First-principles data

Within r²SCAN shifted to the HSE06 gap, strontium yttrium gallium sulfide (SrYGaS₄) [P2₁/m] is found to have an onset of direct absorption at 1 per μm of 3.76 eV, a calculated onset above band gap of 1.17 eV, an onset of direct absorption at 10 per μm of 4.21 eV, a direct absorption at 589 nm of 0.00 per μm and an efficiency of an ideal solar cell 0.5 μm thick by direct absorption of 0.8 %.
sodium barium hydride (Na₂BaH₄) [Cmcm] was studied in r²SCAN+rVV10 shifted to the HSE06 gap, where its onset of direct absorption at 1 per μm equals 3.93 eV, its calculated onset above band gap equals 0.01 eV, its onset of direct absorption at 10 per μm equals 4.84 eV, its direct absorption at 589 nm equals 0.00 per μm and its efficiency of an ideal solar cell 0.5 μm thick by direct absorption equals 0.1 %.
nickel rhodium fluoride (NiRhF₄) [P1̄] was studied in r²SCAN+U shifted to the HSE06 gap, where its onset of direct absorption at 1 per μm equals 3.31 eV, its calculated onset above band gap equals 0.24 eV, its onset of direct absorption at 10 per μm equals 4.62 eV, its direct absorption at 589 nm equals 0.00 per μm and its efficiency of an ideal solar cell 0.5 μm thick by direct absorption equals 2.1 %.
Within r²SCAN shifted to the HSE06 gap, Sr₃Sc₂O₅Cl₂ [I4/mmm] is found to have an onset of direct absorption at 1 per μm of 6.07 eV, a calculated onset above band gap of 0.29 eV, an onset of direct absorption at 10 per μm of 6.42 eV, a direct absorption at 589 nm of 0.00 per μm and an efficiency of an ideal solar cell 0.5 μm thick by direct absorption of 0.0 %.